Calculations on Al substituting for In (site 4 of 6) in In6GaAs2Sb5 (space group R3m) (16.7% Al) with HSE06 hybrid DFT yield a calculated electronic gap between occupied and empty levels of 0.000 eV.

Calculations on HfSn3S8 (space group Pm) with rVV10 yield a calculated electronic gap between occupied and empty levels of 0.038 eV.

Calculations on In2GaP2Sb (space group I-4m2) with DFT-LDA yield a calculated electronic gap between occupied and empty levels of 0.000 eV.

With r2SCAN+rVV10, we obtain for Fe_Ir in Nb2Ir2GaBi (space group Fdd2) (1 in every 8 substituted) a calculated electronic gap between occupied and empty levels of 0.000 eV.

Calculations on In8N3As5 (space group Pmm2) with PBE0 yield a calculated electronic gap between occupied and empty levels of 0.000 eV.

With DD-r2SCANH, we obtain for Cu_i^{×} in NaSrCuF6 (space group P312) (cell size N_atoms = 27) (remark: doubtful: the k-mesh, or the interpolation on it, may be too coarse) a calculated electronic gap between occupied and empty levels of 1.028 eV.

With r2SCAN meta-GGA, we obtain for Te_Ge (site 2 of 2) in Ge (space group P4_32_12) (Te doping level: 8.33%) a calculated electronic gap between occupied and empty levels of 0.000 eV.

Calculations on Hg_Ag in Cs4AgI3 (space group Cmmm) (1 in every 4 substituted) with DFT-LDA yield a calculated electronic gap between occupied and empty levels of 0.000 eV.

With OFR2, we obtain for a neutral Ga vacancy (site 6 of 6) in Ga6AlAs6Sb (space group R3m) (42-atom cell) a calculated electronic gap between occupied and empty levels of 0.000 eV.

With r2SCAN+rVV10, we obtain for AgSbTe2 (space group I41/amd) a calculated electronic gap between occupied and empty levels of 0.000 eV.

With TM, we obtain for Zn_Ru^{×} in TiRuZn (space group I4mm) (cell size N_atoms = 27) a calculated electronic gap between occupied and empty levels of 0.000 eV.

Calculations on P_Ta^{×} in TaNb5As2P4 (space group P1) (cell size N_atoms = 48) with SCAN+rVV10 yield a calculated electronic gap between occupied and empty levels of 0.000 eV.